{"compound": "Rb₂Cu₂HfS₄", "space_group": "C222, no. 21", "system": "+3% uniaxial strain along [001], other dimensions held", "method": "r2SCAN", "calculated E_g [eV]": 2.49}